- MnMg₂Te₃ (010) in Cc, MgMnTe₂ termination above MgMnTe₂, from the bulk band edges: DFT-HSE06 ionization potential 6.29 eV